Computed values

According to CCSD(T)//ωB97X-D3(BJ), the gas-phase EI fragmentation TiH<sub>2</sub>F + e⁻ → [TiHF]⁺ + H + 2e⁻ (remark: not checked against measurements) has a thermodynamic energy threshold E<sub>thr</sub> at 0 K of 10.41 eV.

At the r²SCAN-D4//ωB97X-D3(BJ) level, the gas-phase dissociative electron attachment e⁻ + CF3CF2CH3 → CF3CF2CH2 + H⁻ (parent molecule: 1,1,1,2,2-pentafluoropropane) (remark: not checked against measurements) shows a thermodynamic energy threshold E<sub>thr</sub> at 0 K of 3.57 eV.